Simulation summary

## indium monoselenide, isolated sheet
DFT (PBEsol) results
ionization potential: 5.47 eV

## Ga2TeSe, isolated sheet, isotropic in-plane strain of +2%
DFT (PBEsol) results
remark: doubtful
ionization potential: 5.72 eV

## PbSnCl4 (lead tin chloride), isolated sheet, ε = +4% along the shortest lattice translation, zero transverse strain
HSE06@PBE results
remark: doubtful: the step to a band edge, which was taken from another method's bands, may not hold here
ionization potential: 7.41 eV

## Ge2NCl, isolated sheet, isotropic in-plane strain of +2%
SCAN results
ionization potential: 4.86 eV

## gallium telluride, isolated sheet, isotropic in-plane strain of -0.75%
HSE06@PBE results
ionization potential: 5.69 eV

## InSbSe2Te, isolated sheet
DFT (LDA) results
remark: doubtful
ionization potential: 5.47 eV

## BiBr3, sheet
PBEsol+D3(BJ) results
ionization potential: 7.04 eV

## BiSbSe3, sheet, +1.2% biaxial strain in its plane
DFT (PBE) results
ionization potential: 5.80 eV